Simulation summary

Within DFT-r2SCAN, AlMn4Si3 [#63] is found to have a density ρ of 5.47 g/cc, a cohesive energy E_c of 4.10 eV/atom and a density of states at the Fermi level of 0.441 per eV per atom.
Within DFT-r2SCAN, zinc-blende indium nitride is found to have a magnetic moment of 0.0 μ_B/atom.
Within DFT-r2SCAN, Ta3TiN4 [#221] is found to have a density ρ of 12.95 g/cc, an energy relative to competing phases of 265 meV per atom, a cohesive energy E_c of 7.20 eV/atom and a density of states at the Fermi level of 0.42 per eV per atom.
Within r²SCAN+rVV10, CuPtMo2S6 [C2/m] is found to have a density ρ of 6.14 g/cc, an energy relative to competing phases of 42 meV per atom, a cohesive energy E_c of 4.79 eV/atom and a density of states at the Fermi level of 0.27 per eV per atom.
Within r²SCAN+D4, Y2IrAuBi2 [P-4m2] is found to have a bulk modulus of 93 GPa.
Sn2Ga2O5 [#37] was studied in r²SCAN+rVV10, where its formation energy per atom equals -1.7 eV/atom.
Within a learned potential, quasi-harmonic to first order, on a structure that the potential relaxed and DFT didn't, MoV2Ti3B12 [#191] is found to have an axial thermal expansivity (1/c)(dc/dT) at 300 K from an ML potential of 9.0 10⁻⁶/K.
Within diffusion Monte Carlo on cohesion (with LDA's fixed nodes, against r²SCAN+rVV10), C5H4O3N2S2 [#2] is found to have a change in cohesive energy on going from DFT to diffusion QMC of -0.12 eV/atom.